PET-OMat-S (machine-learned potential) gives a neutral Rh vacancy (VRh) in Ti2Rh in Cmcm (Ti-rich case, periodic cell with 36 atoms) an energy of formation of 0.94 eV.

r2SCAN predicts that a (100)-oriented YNbSn surface in P4/nmm (4.2 Å thick film) has a surface energy γ of 1.55 J/m².

r2SCAN gives S-site Cl (ClS) (site 1 of 3) in Cs2Ag2ZrS3Se in P1 (1 out of 12) a total spin magnetic moment of the cell of 1 μ_B and a largest single-site spin moment (m_max) of 0.281 μ_B.

r2SCAN predicts that the (110) surface of ScGa2N3 in Cmc21 (9.7 Å film) has a surface energy γ of 1.58 J/m².

PBEsol gives Hf2Pt2InSb in I-42d an atomic volume of 21.0 A^3/atom.

r2SCAN+SOC predicts that W substituting for Zr in MgSc2Zr in P4/mmm (1 in 8) (remark: doubtful: it includes the strain energy of another functional's geometry) has a substitution energy of 1.14 eV.

r2SCAN+SOC gives vanadium-site Pt (Pt_V) in A15 V3Pd (1 out of 24) a density of states within about 0.4 eV of the Fermi energy of 1.184 states/eV per atom.

PBEsol predicts that Zr2PdAl in P4/mmm has a density of states within about 0.4 eV of the Fermi energy of 0.738 states/eV per atom.